Calculated properties

Calculations on the etch step *InF + F2(g) → *InF-F + F (on 1 As), where F is shared with In (F2 splitting its F-F bond; once the site has reacted with 1 F2) on bare InAs(110) surface (lateral cell area of 1.57 nm²) with RPBE//r2SCAN+rVV10 (remark: not checked against measurements; a barrierless path may exist; a higher saddle may lie on the way; a lower path may exist; the saddle covers only a later part of the step) yield an activation barrier from the start of the path of 0.26 eV and a transition-state energy relative to the separated reactants of -4.90 eV. Calculations on the reaction O-H* + SnCl4 → O-SnCl3* + HCl (first ligand exchange) on hydroxylated m-HfO2(-111) with 2.3 terminal and 2.3 bridging OH per nm² (periodic cell with a 1.31 nm² cross section) with rev-vdW-DF2//r2SCAN+rVV10 (remark: not checked against measurements) yield an E(pre-reaction complex) − E(surface) − E(gas-phase reactant) of -1.71 eV, an energy of the separated products relative to the separated reactants of -0.56 eV, a reaction energy ΔE at the best site sampled, with reactants and products at infinite separation of -0.72 eV, a ΔE (separated reactants → adsorbed products, before desorption) of -1.16 eV and a desorption energy of the gas-phase product of 0.60 eV. Calculations on an O atom (bonded to 3 In and 1 Zn; 3.75 Å from the defect) at an O vacancy (charge +2; the missing O was bonded to 2 In and 2 Zn; nearest metals Zn at 2.1 Å, In at 2.3 Å, In at 2.3 Å, Zn at 2.4 Å and Zn at 3.5 Å) in amorphous In-Ga-Zn oxide (In:Ga:Zn = 2:1:3) with r2SCAN (remark: such values missed their lab check; a learned potential made the glass) yield a ¹⁷O quadrupolar coupling constant C_Q of -2.44 MHz and a quadrupolar asymmetry of 0.89. With r2SCAN, we obtain for an In atom (bonded to 6 O; 2.76 Å from the defect) at interstitial H (charge +1; as a hydroxyl; nearest metals In at 2.6 Å, Ga at 2.6 Å, In at 2.7 Å, In at 2.8 Å and In at 3.5 Å) in a-In-Ga-O (cation ratio In:Ga = 2:1) (remark: not checked against measurements; a learned potential made the glass; without the cell's charged background, about 0.2 eV higher per unit of positive charge; with the core hole its sign may differ) an initial-state In 1s core-level binding energy shift relative to the In average in the defect-free film of 0.09 eV and an In 1s BE shift (initial state only, same atom, defective minus pristine) of 0.02 eV. With TASK on r2SCAN geometries, we obtain for CdTe (F-43m) with Li on 6.25% of the Cd sites (9.0×10²⁰ cm⁻³) (periodic array of neutral dopants, at the undoped r2SCAN+rVV10 lattice, no spin-orbit coupling) (remark: the same calculation in HSE06 missed its lab check) an optical band gap widening of 0.500 eV, a free-hole optical mass m_opt of 0.679 m_e and a ħω_p of 1.35 eV. Calculations on B incorporated on the Si sublattice adjacent to Na at an interstitial site (B_Si–Na_i) in α-quartz SiO2 (charge +1, spin 1/2, about C1 symmetry, nucleus: Na with 6 O at 2.20 to 2.62 Å, part of the defect, 2.26 Å from the atom with the most spin) with r2SCAN on HSE06 geometries (remark: not fully relaxed; the isotropic part lacks core polarization) yield an isotropic ²³Na HFCC of -4.88 MHz and a ²³Na axial hyperfine parameter b (with A∥ = a + 2b) of 0.81 MHz. Calculations on the reaction Ir(MeCp)(chd)* → Ir(cyclo[C(CH2)CHCHCHCH])(chd)* + H* on Ir(211) precovered with 5.5 H per nm² (1.82 nm² cell, chd: 1,3-cyclohexadiene) with r2SCAN+rVV10//rev-vdW-DF2 (remark: the same calculation in rev-vdW-DF2 missed its lab check on clean surfaces' barriers) yield a saddle-point energy with respect to the gaseous reactant of -3.72 eV. With HSE06 on r2SCAN geometries, we obtain for a Ga atom (bonded to 4 O; 3.27 Å from the defect) at an O vacancy (charge 0; the missing O was bonded to 3 Ga; nearest metals Ga at 1.4 Å, Ga at 1.5 Å, Ga at 2.3 Å, Ga at 3.3 Å and Ga at 3.3 Å) in amorphous Ga2O3 (remark: such values missed their lab check; a learned potential made the glass; the sign means little, as η is near 1) a ⁷¹Ga quadrupolar coupling constant C_Q of -19.4 MHz. With r2SCAN, we obtain for an O atom (bonded to 1 In and 2 Ga; 1.87 Å from the defect) at interstitial H (charge -1; as a hydroxyl; nearest metals Ga at 2.3 Å, Ga at 2.6 Å, In at 2.7 Å, Ga at 2.8 Å and Ga at 3.1 Å) in a-In-Ga-O (cation ratio In:Ga = 1:5) (remark: such values missed their lab check; a learned potential made the glass; metals trap two of the electrons, and in HSE06 such forms are almost never as stable as charge +1) a ¹⁷O quadrupolar coupling constant C_Q of 3.66 MHz and a quadrupolar asymmetry of 0.74. With optB88-vdW//PBE0-D3(BJ), we obtain for the gas-phase reaction Zn(C2H5)2 → Zn(CH3CH) + C2H6 (remark: not checked against measurements) a ΔH_r(T = 298 K) of 233.7 kJ/mol. Calculations on gaseous AlMe2(SMe) (name: (methanethiolato)dimethylaluminium) with binary-encounter-Bethe (BEB) theory on G0W0 levels//ωB97X-D3(BJ) (remark: not checked against measurements) yield an electron impact energy at maximum σ_ion of 64 eV. Calculations on a freestanding 1.18-nm-thick (001)-oriented thin film of tungsten nitride (W2N) (I41/amd, tetragonal) (N = 18 layers, W-terminated both sides (cleaved 0.14 Å above the next N layer), T = 300 K, current along the better-conducting in-plane <100> axis, resolved by projection on atomic spheres) with r2SCAN yield a fraction of the ballistic conductance carried by layer 1 from the top (W) of 8.8 %, a fraction of the ballistic conductance carried by layer 2 from the top (N) of 0.7 %, a fraction of the ballistic conductance carried by layer 3 from the top (W) of 9.4 %, a fraction of the ballistic conductance carried by layer 4 from the top (W) of 4.4 %, a fraction of the ballistic conductance carried by layer 5 from the top (N) of 1.2 % and a fraction of the ballistic conductance carried by layer 6 from the top (W) of 8.7 %. Calculations on In incorporated on the Sn sublattice adjacent to In incorporated on the Sn sublattice (In_Sn–In_Sn) in rutile SnO2 (P42/mnm, tetragonal) (charge -1, spin 1/2, about Cs symmetry, nucleus: Sn with 6 O at 2.03 to 2.07 Å, 4.68 Å from the atom with the most spin) with PBEsol on HSE06 geometries (remark: the isotropic part lacks core polarization) yield an isotropic ¹¹⁹Sn hyperfine coupling constant A_iso of 35.9 MHz and an A_dip(¹¹⁹Sn) (A∥ = A_iso + 2A_dip) of 0.42 MHz. With RPBE, we obtain for N at an interstitial site (N_i) in niobium silicide (NbSi2) (P6222, hexagonal) (remark: not checked against measurements) a relative formation energy of N (most stable site = 0) under extreme Nb-rich conditions, at which a native defect forms at no energy cost of 0.09 eV. With r2SCAN, we obtain for Y incorporated on the Nb sublattice (Y_Nb) in niobium carbide (NbC) (Fm-3m, cubic) (remark: not checked against measurements) a heat of solution of yttrium (references: bulk Y and bulk Nb) of 0.66 eV. With PBE0-D3(BJ) on r2SCAN+rVV10 geometries, we obtain for the reaction Si-O + CH3OH → Si-OCH3 + H-O of one molecule with one Si-O bond in organosilicate glass (SiCOH) with 25% of its bridges as Si-CH2-Si (Si32C16O48H32 model) (at one 1.64 Å bond selected for a low product energy, attacked Si coordinated by 3 O and 1 C, leaving O by 2 Si, Si–O–Si angle 135°) (remark: the same calculation in r2SCAN+rVV10 missed its lab check on reaction energies; the glass is a bond-switching model) an energy of reaction from the separated gas molecule and glass, negative when energetically favored of -0.20 eV.